{"formula": "Cu2CoMnO4", "sg": "I-4m2, No. 119", "case": "+0.5% biaxial strain in the (001) plane", "xc": "MACE-MPA-0 (machine-learned potential)", "remark": "doubtful: it relaxed to a cell whose proportions differ from the given one's by over 8%", "energy relative to the unstrained cell [meV/atom]": 0.412, "mean in-plane stress, positive in tension [GPa]": 1.311}
{"formula": "Sr2H2ClBr", "sg": "P4mm, No. 99", "case": "+2.25% shear strain between [110] and [001]", "xc": "SevenNet-l3i5 (machine-learned potential)", "energy relative to the unstrained cell [meV/atom]": 0.697, "shear stress [GPa]": 0.464}
{"formula": "ordered Cd0.5Zn0.5S0.5Se0.5", "sg": "P3m1, No. 156", "case": "-3% biaxial strain in the (0001) plane, other dimensions held", "xc": "Stillinger-Weber (force field)", "energy relative to the unstrained cell [meV/atom]": 22.99, "mean in-plane stress, positive in tension [GPa]": -5.473}
{"formula": "Ge5Si9", "sg": "R3m", "case": "-3% biaxial strain in the (10-10) plane", "xc": "Tersoff (force field)", "energy relative to the unstrained cell [meV/atom]": 22.98, "mean in-plane stress, positive in tension [GPa]": -6.060}
{"formula": "ordered In0.75Ga0.25Se0.75S0.25", "sg": "P3m1, No. 156", "case": "+2.4% biaxial strain in the (0001) plane", "xc": "PET-OMAD-S+D3(BJ) (machine-learned potential)", "energy relative to the unstrained cell [meV/atom]": 8.002, "mean in-plane stress, positive in tension [GPa]": 2.007}
{"formula": "monoclinic HfO2", "case": "+3% biaxial strain in the (100) plane, other dimensions held", "xc": "PBE", "energy relative to the unstrained cell [meV/atom]": 29.50, "mean in-plane stress, positive in tension [GPa]": 12.11}
{"formula": "ordered BaZr0.5Ti0.5O3", "sg": "Fm-3m, No. 225", "case": "+4.5% biaxial strain in the (001) plane, other dimensions held", "xc": "PBEsol", "energy relative to the unstrained cell [meV/atom]": 61.47, "mean in-plane stress, positive in tension [GPa]": 14.21}
{"formula": "GaCl2", "sg": "Pnna, No. 52", "case": "-1.5% biaxial strain in the (001) plane", "xc": "PET-OMat-S (machine-learned potential)", "energy relative to the unstrained cell [meV/atom]": 0.360, "mean in-plane stress, positive in tension [GPa]": -0.136}
{"formula": "FeCoPdNi", "sg": "Pmmm, No. 47", "case": "+3% biaxial strain in the (100) plane", "xc": "EAM (force field)", "energy relative to the unstrained cell [meV/atom]": 6.721, "mean in-plane stress, positive in tension [GPa]": 2.406}
{"formula": "SrRuO3", "sg": "Imma", "case": "-3% biaxial strain in the (001) plane", "xc": "CHGNet 0.3.0 (machine-learned potential)", "energy relative to the unstrained cell [meV/atom]": 12.70, "mean in-plane stress, positive in tension [GPa]": -5.523}
{"formula": "α-Si3N4", "case": "+1% biaxial strain in the (11-20) plane", "xc": "GFN1-xTB (tight binding)", "energy relative to the unstrained cell [meV/atom]": 2.520, "mean in-plane stress, positive in tension [GPa]": 3.462}
{"formula": "VSSe", "case": "2D sheet, +0.5% biaxial strain in its plane", "xc": "PET-OMat-S (machine-learned potential)", "energy relative to the unstrained cell [meV/atom]": 0.486, "mean in-plane stress, positive in tension [N/m]": 0.505}
{"formula": "ordered Hf0.25Zr0.5Ti0.25O2", "sg": "P-42m, No. 111", "case": "+0.75% biaxial strain in the (001) plane", "xc": "PBE", "energy relative to the unstrained cell [meV/atom]": 1.345, "mean in-plane stress, positive in tension [GPa]": 2.774}
{"formula": "B1 MgO", "case": "+3% uniaxial strain along [111]", "xc": "rigid-ion Morse (force field)", "energy relative to the unstrained cell [meV/atom]": 7.018, "uniaxial stress, positive in tension [GPa]": 7.983}
{"formula": "Au2AgSn", "sg": "P-6m2, No. 187", "case": "-0.8% biaxial strain in the (0001) plane", "xc": "SevenNet-l3i5 (machine-learned potential)", "energy relative to the unstrained cell [meV/atom]": 0.782, "mean in-plane stress, positive in tension [GPa]": -0.683}
{"formula": "Fe2Rh3In", "sg": "P-3m1, No. 164", "case": "+1% biaxial strain in the (11-20) plane", "xc": "PET-OMat-S (machine-learned potential)", "energy relative to the unstrained cell [meV/atom]": 2.394, "mean in-plane stress, positive in tension [GPa]": 2.539}
{"formula": "rutile-type RuO2", "case": "+1.2% biaxial strain in the (001) plane", "xc": "MACE-MPA-0 (machine-learned potential)", "energy relative to the unstrained cell [meV/atom]": 2.158, "mean in-plane stress, positive in tension [GPa]": 2.616}
{"formula": "chalcopyrite CuInSe2", "sg": "I-42d", "case": "+2.25% uniaxial strain along [110], other dimensions held", "xc": "MACE-MPA-0 (machine-learned potential)", "energy relative to the unstrained cell [meV/atom]": 3.210, "uniaxial stress, positive in tension [GPa]": 1.766}
{"formula": "delta-MoN", "sg": "P63mc, No. 186", "case": "+2% biaxial strain in the (0001) plane, other dimensions held", "xc": "PET-OMat-S (machine-learned potential)", "energy relative to the unstrained cell [meV/atom]": 15.96, "mean in-plane stress, positive in tension [GPa]": 11.97}
{"formula": "WNbAl10", "sg": "P312, No. 149", "case": "-1% uniaxial strain along [0001]", "xc": "PET-OMat-S (machine-learned potential)", "energy relative to the unstrained cell [meV/atom]": 1.055, "uniaxial stress, positive in tension [GPa]": -2.120}
{"formula": "ordered AlP0.5As0.5", "sg": "R3m, No. 160", "case": "+1.5% uniaxial strain along [11-20]", "xc": "PBE+D4", "energy relative to the unstrained cell [meV/atom]": 1.748, "uniaxial stress, positive in tension [GPa]": 1.728}
{"formula": "ordered In0.5Ga0.5P0.5As0.5", "sg": "R3m, No. 160", "case": "+2.4% biaxial strain in the (0001) plane", "xc": "PBEsol", "energy relative to the unstrained cell [meV/atom]": 10.78, "mean in-plane stress, positive in tension [GPa]": 3.014}
{"formula": "VMoCo2Si2", "sg": "Pmn21", "case": "-1.5% biaxial strain in the (001) plane", "xc": "PBEsol", "remark": "doubtful", "energy relative to the unstrained cell [meV/atom]": 7.530}
{"formula": "Si3GeSn2", "sg": "Imm2", "case": "+2% uniaxial strain along [010]", "xc": "PBE", "energy relative to the unstrained cell [meV/atom]": 3.222, "uniaxial stress, positive in tension [GPa]": 1.938}